{"formula": "Ge2ON2", "sg": "Cmc21", "xc": "r2SCAN+rVV10", "net spin moment [μB/atom]": 0.00}
{"formula": "monoclinic Nb6C5", "xc": "r2SCAN+rVV10", "theoretical density [g/cc]": 7.67, "decomposition energy ΔEd (compound minus competing phases) [meV/atom]": -63, "crystal binding energy relative to isolated atoms [eV atom⁻¹]": 7.92, "DOS at EF [per eV per atom]": 0.35}
{"formula": "RuCa3NaO6", "sg": "R-3c, #167", "xc": "HSE06", "calculated minimum direct energy gap [eV]": 2.86}
{"formula": "Sn2Ba3", "sg": "P4_32_12, #96", "xc": "the study of doping limits (r2SCAN, against HSE06's band edges)", "CBM energy minus n-type Fermi-level pinning energy [eV]": -0.159, "p-type Fermi level limit above Ev [eV]": -0.32}
{"formula": "HgRb3I5", "sg": "I4/mcm, #140", "xc": "HSEsol", "ΔHf [eV atom⁻¹]": -1.22}
{"formula": "AgCuCdSnSe4", "sg": "I-4", "xc": "HSE06", "calculated bandgap energy [eV]": 0.60}
{"formula": "Cd24Mg7CaTe32", "sg": "Fmm2, #42", "xc": "HSEsol", "calculated bandgap energy [eV]": 1.83}
{"formula": "NdTe3", "sg": "Cmcm", "xc": "r2SCAN+rVV10", "barrier height for layer gliding [meV/Å²]": 3.94, "interlayer sliding barrier (at the harder gap if there are two) [meV/Å²]": 3.94}
{"formula": "SnGaSrH", "sg": "P3m1, #156", "xc": "r2SCAN+rVV10", "shear modulus of elasticity [GPa]": 36, "Young's modulus (Y) [GPa]": 86}
{"formula": "Y3GeN2", "sg": "P63/mmc", "xc": "LDA", "theoretical density [g/cc]": 6.05, "decomposition energy ΔEd (compound minus competing phases) [meV/atom]": 74, "DOS at EF [per eV per atom]": 0.18}
{"formula": "chalcopyrite Ga2SbAs (102)", "xc": "r2SCAN+rVV10", "γ_surf [J m⁻²]": 0.75}
{"formula": "Pd6TiHf", "sg": "P6_3/mmc, #194", "xc": "MS2", "ΔHf [eV atom⁻¹]": -0.77}
{"formula": "Ga4CoSr", "sg": "Pmma, #51", "xc": "r2SCAN", "volume per atom [Å³ per atom]": 18.4}
{"formula": "monoclinic ZrO2", "case": "Cr_Zr", "xc": "the study of a defect in HSE06 (with r2SCAN's lattice and size correction)", "depth of the defect donor level from the conduction band edge (HSE06 hybrid functional) [eV]": 4.34, "acceptor transition level of the defect above the valence band maximum (HSE06) [eV]": 1.53, "min(ET − EV, EC − ET) for the deepest defect level in HSE06 [eV]": 1.53}
{"formula": "Ag40Sb7BS32", "sg": "Cm", "xc": "r2SCANh", "volume per atom [Å³ per atom]": 21.2}
{"formula": "AgCa2Sr (010)", "sg": "Cmcm, #63", "xc": "r2SCAN", "remark": "on (010), next to Ca", "r2SCAN final-state (FS) energy of NH3 split into neighbouring adsorbates [eV]": -1.87}
{"formula": "HfCuTlSe3", "sg": "Cmcm, #63", "xc": "r2SCANh", "net spin moment [μB/atom]": 0.00}
{"formula": "Ta4C2N", "sg": "R-3m", "xc": "r2SCAN", "net spin moment [μB/atom]": 0.00}
{"formula": "Mo2O3 (0001)", "sg": "R-3c, #167", "case": "on: cation", "xc": "r2SCAN+U", "energy change upon H2O adsorption on a metal or metalloid ion [eV]": -0.89, "energy change upon NH3 adsorption on a metal or metalloid ion [eV]": -0.98, "relative energy of adsorption ΔEad(H2O) − ΔEad(NH3) at a surface metal or metalloid ion [eV]": 0.09}
{"formula": "RuLa4", "sg": "C2/m, #12", "xc": "r2SCAN", "surface energy of the most stable facet and termination [J m⁻²]": 0.56, "work function Φ for the most stable facet and termination [eV]": 2.66}
{"formula": "LaZn3As3", "sg": "Pnma", "case": "(100) surface, another cut", "xc": "r2SCAN+D4", "γ_surf [J m⁻²]": 0.63}
{"formula": "Nb2VAlB8", "sg": "P6/mmm", "case": "(0001) surface", "xc": "r2SCAN", "γ_surf [J m⁻²]": 1.36}
{"formula": "FeMn4Ge3", "sg": "P-31m, #162", "xc": "r2SCAN", "volume per atom [Å³ per atom]": 13.9}
{"formula": "ZrLi2O3 (021)", "sg": "C2/m, #12", "xc": "r2SCAN", "γ_surf [J m⁻²]": 0.87}